F-43m GaAs host with magnesium incorporated at 3.12% of the gallium lattice positions (6.9×10²⁰ cm⁻³), periodic array of neutral dopants, at the undoped r2SCAN lattice, no spin-orbit coupling by r²SCAN (remark: not checked against measurements) → E_VBM − EF (pristine host, rigid bands, equal hole concentration) 0.225 eV, Fermi-level DOS of the undoped crystal in the rigid-band approximation (RBA) at the same hole density p 4.7e+21 per eV per cm³
tetragonal (P42/nmc) Hf0.5Zr0.5O2 with Al on 6.25% of the cation sites, Ce on 3.12% of the cation sites and compensating vacancies on 1.56% of the O sites, stress-free, one quasi-random Zr15Hf14Al2CeO63 cell by r2SCAN+rVV10 (remark: the tetragonal cell is distorted, and is tetragonal only on average) → cell volume divided by the number of cation sites 33.49 Å3
ZnO with the flat-layer hexagonal structure, held unbuckled, stress-free by r²SCAN (remark: not checked against measurements) → total energy difference with respect to the wurtzite phase 118.8 meV per formula unit
fluorinated rutile SnO2(110), with 4.7 terminal F and 4.7 bridging F per nm², after replacing 1.6 O per nm² by 2 F each, reaction O(surface) + 2 HF(g) → 2 F(surface) + H2O(g), 1.29 nm² cell by HSE06//r2SCAN+rVV10 (remark: not checked against measurements; a rebuilt layer, which a real surface needn't reach; sensitive to the slab's thickness) → mean reaction energy between zero coverage and this coverage 0.14 eV, incremental reaction energy, averaged from 0.8 per nm² up to this coverage 0.10 eV
W2C [P-31m], W migration by the vacancy mechanism, self-diffusion, rich limits set by the pure elements or spontaneous vacancies, ignoring other compounds by RPBE on r2SCAN geometries (remark: the same calculation in r2SCAN missed its lab check; diffusion in real samples may be far faster) → Q with thermal equilibrium vacancies (W-rich limit) 4.06 eV, Q with thermal equilibrium vacancies (C-rich limit) 4.01 eV
the reaction Ti(C6H6)2(g) + 3 [Al(CH3)2Cl]2(g) + 9/2 H2(g) → Al3Ti(s) + 3 Al(CH3)Cl2(g) + 2 C6H6(g) + 9 CH4(g) by optB88-vdW//rev-vdW-DF2 (remark: this method missed its lab check, putting depositions too far uphill) → reaction energy without zero-point or thermal corrections -2.50 eV, free energy of reaction, ΔGr, at 200 °C and a partial pressure of 1 bar for each gas -5.20 eV, free energy of reaction, ΔGr, at 300 °C and a partial pressure of 1 bar for each gas -5.87 eV, free energy of reaction, ΔGr, at 400 °C and a partial pressure of 1 bar for each gas -6.51 eV
gas-phase reaction ZnMe(NHiPr) → ZnMe + NHiPr by a collision-limit estimate on CCSD(T)//PBE0-D3(BJ) (remark: not checked against measurements) → upper limit of log10 k∞ (k∞ in s⁻¹) at 200 °C -20.0, upper limit of log10 k∞ (k∞ in s⁻¹) at 300 °C -13.3, upper limit of log10 k∞ (k∞ in s⁻¹) at 400 °C -8.6
HfCl4 adsorbed on AlN(0001) with OH on 3/4 of the top Al atoms and H2O on the remaining 1/4, coverage 1.00 per nm², reacted: split into HfCl3 (on O) and Cl (unbound), 1 Hf-Cl bond opened by RPBE-D3//r2SCAN+rVV10 (remark: not checked against measurements; the slab has an unscreened polarization field; the surface is metastable, as it has a lower form; other products may be lower) → reactive adsorption energy relative to the gas-phase molecule (negative = exothermic) -1.82 eV
CN substituting for Se in freestanding monolayer 2H-WSe2 by r2SCAN+rVV10 with spin–orbit coupling (remark: such values missed their lab check) → (+1/0) CTL above the VBM 0.36 eV, donor ionization energy (+1/0) 1.05 eV, position of the +1/0 defect transition level relative to E_vac -4.73 eV, acceptor ionization energy (0/-1) 1.28 eV, (0/-1) CTL below the CBM 0.13 eV, position of the 0/-1 defect transition level relative to E_vac -3.81 eV
HfZrO4 [Pc], Al on Zr's site next to a vacancy of O, an ordered alloy, in its lowest form at each charge by r²SCAN (remark: not checked against measurements) → acceptor ionization energy (0/-1) 3.61 eV, pressure coefficient of ε(0/-1) − EV 7 meV/GPa, ∂(E_CBM − ε(0/-1))/∂P 6 meV/GPa
gaseous CuC9H19N2O in the saturated vapor over solid Cu2(C9H19N2O)2 (C9H19N2O has SMILES CCOC(=NC(C)C)[N-]C(C)C), molecular crystal, space group P21/c, 2 formula units per primitive cell by r2SCAN+rVV10//rev-vdW-DF2 (remark: the same calculation in rev-vdW-DF2 missed its lab check on differences between like compounds; melting and decomposition are ignored; a very soft mode may overstate the entropy and pressure) → vapour-phase mole fraction at the temperature where the vapour pressure reaches 1 Torr 1.1e-22
gas-phase dissociation NHMe⁻ → NMe + H⁻, parent molecule: methylaminyl radical by ωB97M-V//ωB97X-D3(BJ) (remark: not checked against measurements) → energy of dissociation at 0 K 3.20 eV
InGaZnO4 [P2/m, no. 10], complex formed by silicon at the gallium position and lithium at the zinc position, with its cations ordered, in its lowest form at each charge by HSEsol (remark: the supercell may bias an open shell's anisotropy; not checked against measurements) → lowest principal value of the force dipole tensor at defect charge q = +1, Fermi level at the top of the valence band (positive when it dilates the crystal) -10.5 eV, middle principal elastic dipole moment at charge +1, Fermi level at VBM (sign convention: positive expands the crystal) -4.3 eV, P_max(q = +1, EF = E_VBM), largest eigenvalue of the elastic dipole tensor (positive = expansion) 4.3 eV
Si(110) surface with each topmost Si atom capped by one hydrogen atom, SiH4 adsorbed, 1.25 nm² cell by r2SCAN+rVV10 → d(Si_ads–H_surf), shortest 2.99 Å
Sn on Ga's site with added H near the interface of amorphous Al2O3 on amorphous InGaZnO4, 0.6 Å into the amorphous InGaZnO4 from interface 1 by HISS (remark: one site in one model; one charge is only metastable; the glass itself may hold the carrier; includes a wider rearrangement of the stack; the same calculation in HSE06 missed its lab check) → defect level (+2/+1) above EV of a-InGaZnO4 4.50 eV
the gas-phase dissociation HNO3⁺ (in loosely held pieces) → NO3 + H⁺, parent molecule: nitric acid by ωB97M-V//ωB97X-D3(BJ) (remark: not checked against measurements) → energy of dissociation at 0 K 6.66 eV
Ru [P63/mmc], under a constant hydrostatic pressure of 4 GPa, in tension along [0001], other stresses relaxed, stress and strain counted from the hydrostatic state by PBEsol (remark: past the first instability in r2SCAN) → true stress in tension at 25% strain 56.3 GPa
methylated amorphous SiO2 (a model of SiOCH), with 2.8 Si-CH3 and 1.4 OH per nm², reaction O-H* + Zr(NMe2)4 → O-Zr(NMe2)3* + HNMe2 (Zr(NMe2)4 = tetrakis(dimethylamido)zirconium), 1.45 nm² cell, gas at 10 Pa by transition-state theory on rev-vdW-DF2//r2SCAN+rVV10 (remark: this method missed its lab check on sticking probabilities; an upper limit; no saddle was found; one patch of a glass that a learned potential made; the slab may have a lower form) → log10 of the net rate per site in s⁻¹ at 150 °C, for this reaction in the absence of competing ones 4.2, log10 of the net rate per site in s⁻¹ at 250 °C, for this reaction in the absence of competing ones 4.1, log10 of the net rate per site in s⁻¹ at 350 °C, for this reaction in the absence of competing ones 4.1, log10 of the net rate per site in s⁻¹ at 450 °C, for this reaction in the absence of competing ones 4.1
amorphous SiBCN with 8 at.% H (Si28B24N54C8H10 model), reaction Si-N + H2 → Si-H + H-N of one molecule with one Si-N bond, at one 1.77 Å bond picked as typical, with the attacked Si bonded to 4 N, and the leaving N to 1 B and 2 Si at angles of 110° and 130° to the bond by r2SCAN+rVV10 (remark: barely checked against measurements; the glass is a bond-switching model; this glass's gap and easiest reactions may be those of defects; probably about 0.2 eV too low, to judge by coupled cluster on molecules; the highest of 2 saddles; the attacked bond doesn't fully break) → relative TS energy ΔETS (w.r.t. the gas-phase reactant and guest-free glass) 2.71 eV, activation energy relative to the molecule's lowest-energy state next to the bond 2.88 eV
gaseous AsH2(OiPr), name: isopropoxyarsine by ωB97M-V without VV10//ωB97X-D3(BJ) → permanent dipole moment (PDM) 1.32 D
*MoCl4 → *MoCl3 + *Cl on Mo(110) predosed with oxygen to 6.2 atoms nm⁻², 1.12 nm² cell by harmonic transition-state theory on r2SCAN+rVV10//rev-vdW-DF2 (remark: the same calculation in rev-vdW-DF2 missed its lab check on clean surfaces' barriers; the layer rearranges into a higher form than its reference, and a lower one may exist; may be too fast, as any rise to the separated fragments isn't counted) → log10 γ (reaction probability per gas-phase collision with the surface, no blocking by the layer, 300 °C) 0.0
[Fe(OH)4]⁻ in aqueous solution, tetrahedral, sextet by B3LYP-D4/C-PCM with no outer waters → Fe–O(hydroxo) bond length 1.895 Å
gas-phase abstraction Si(CH3)3(N(CH3)2) + CH3 → Si(CH3)3(N(CH2)(CH3)) + CH4 by transition-state theory with Eckart tunneling on PW6B95-D3(BJ)//ωB97X-D3(BJ) → log10 k at 100 °C (high-pressure limit, k in cm³ molecule⁻¹ s⁻¹) -15.5, log10 k at 200 °C (high-pressure limit, k in cm³ molecule⁻¹ s⁻¹) -15.0, log10 k at 300 °C (high-pressure limit, k in cm³ molecule⁻¹ s⁻¹) -14.6, log10 k at 400 °C (high-pressure limit, k in cm³ molecule⁻¹ s⁻¹) -14.3
polar orthorhombic HfO2 (space group 29) with cation-site Be at 9.38% and compensating O vacancies on 4.69% of the O sublattice, stress-free, one quasi-random Hf29Be3O61 cell, uniform polarization reversal with oxygen crossing the cation planes, through Pbcm by LDA (remark: not checked against measurements; the polar phase is strongly distorted; a more distorted form of the stress-free polar phase is lower; includes an atom's hop to another site) → switching barrier Eb 133.1 meV per formula unit, end-point energy difference of the switching path (final minus initial) at fixed dopant arrangement 20.8 meV per formula unit, spontaneous polarisation along c, taken as half the switched charge 74.7 μC/cm²
HfCl4 adsorbed on TiN(111) terminated by a complete O layer on the sites of the next N layer, coverage 1.08 per nm², intact by r2SCAN+rVV10 (remark: an idealized termination; at best metastable, as a reacted form is lower in r2SCAN+rVV10) → total Bader charge summed over the adsorbate atoms, net of nuclear charge 0.02 e, adsorbate-induced work function change 0.07 eV
second transition state in the aqueous cleavage of the Si-N bond of Si(OH)3-NH2 (a cluster model of silicon nitride) by water (helped by H2PO4⁻), 3 further explicit waters, etchant at 1 mol/L, associative path; at this point: Si-N breaks by B3LYP-D4/C-PCM → r(Si–N_leaving) 2.447 Å, imaginary frequency magnitude 187 1/cm
AlH(CH3)2* dissociation to Al(CH3)2* + H* on the IrAl(110) surface exposing both Al and Ir by optB88-vdW//rev-vdW-DF2 (remark: the same calculation in rev-vdW-DF2 missed its lab check; it probably has a faster way to split) → transition-state energy referenced to the vapour-phase reactant -2.45 eV
vacuum-separated HfO2 (-111) slab containing 3 cation layers and constructed from the monoclinic structure (space group P21/c), bare by r2SCAN+rVV10 (remark: this method missed its lab check) → percent change in the distance between cation planes 1 and 2 with respect to the bulk (counting inward from each surface and averaging the two) 0.6 %
NH2/NH-terminated amorphous Si3N4 (4.3 NH2/nm², 4.3 NH/nm²), reaction [C5HF6O2]* + HfCp(NMe2)3 → NMe2* + [C5HF6O2]Hf(C5H5)(NMe2)2 (HfCp(NMe2)3 = (cyclopentadienyl)tris(dimethylamido)hafnium) at a full inhibitor layer of hexafluoroacetylacetone (enol) (bound by Hhfac + NH2* → C5HO2F6* + NH3; 1.7 per nm²), less one molecule per cell,, 1.16 nm² cell, gas at 10 Pa by transition-state theory on rev-vdW-DF2//r2SCAN+rVV10 (remark: not checked against measurements; a higher saddle may lie on the way; from a constrained structure, not a true saddle; its edge-sharing tetrahedra may be unusually reactive; one patch of a glass that a learned potential made; other bonds change too; the slab has a lower form; with estimated vibrations) → log10 of the surface reaction rate constant relative to the adsorbed state, k in s⁻¹, T = 250 °C -11.3
2H-MoS2 (P63/mmc) with Re on 12.5% of the Mo sites (2.3×10²¹ cm⁻³), bulk layered crystal, periodic array of neutral dopants, at the undoped r2SCAN+rVV10 lattice, no spin-orbit coupling by TASK on r2SCAN+rVV10 geometries (remark: not checked against measurements) → Fermi energy measured from the bottom of the conduction band for rigid filling of the undoped host bands with as many electrons 0.135 eV, rigid-band density of states at the Fermi level of the undoped host at the same electron concentration 1.9e+22 per eV per cm³
the gas-phase reaction Zr(OMe)4(NH2Me) → Zr(OMe)4 + MeNH2 by ωB97M-V//PBE0-D3(BJ) (remark: not checked against measurements) → bond dissociation enthalpy at 298 K 63.8 kJ/mol, ΔG (298 K, 1 bar) 22 kJ/mol, ΔG (500 K, 1 bar) -7 kJ/mol, ΔG (700 K, 1 bar) -35 kJ/mol
4H-SiC [P63mc], S on Si's site, 4H polytype, charge +2, on the Si site with 4 C at 1.88 to 1.89 Å, atom: Si with 4 C at 1.86 to 1.95 Å, 3.1 Å from the defect by r2SCAN ΔSCF (remark: such values missed their lab check; the frozen core may make Si's shifts 10 to 20% too large) → Si 2p binding energy shift with respect to the corresponding site in the pristine bulk 0.96 eV, Si 2p binding energy minus its site-averaged value in the defect-free lattice 0.94 eV, Si 2p initial-state CLS vs. the equivalent site in defect-free bulk 0.96 eV, final-state relaxation contribution to the Si 2p BE shift from the perfect-lattice value at the same site 0.00 eV